Computed values

| crystal | case | method | remark | kinetic energy Ek of Xe after scattering from the surface [eV] | percentage of initial kinetic energy retained by the reflected xenon [%] |
|---|---|---|---|---|---|
| Mo(110), with half a layer of O in threefold hollows (2×1) | one impact of a neutral 25 eV Xe atom, incident along the normal, on a line that passes 0.97 Å from Mo 0.1 Å below the top and 1.70 Å from Mo at the top, slab at 0 K | PBEsol molecular dynamics | not checked against measurements; one trajectory, not a mean | 1.91 | 7.7 |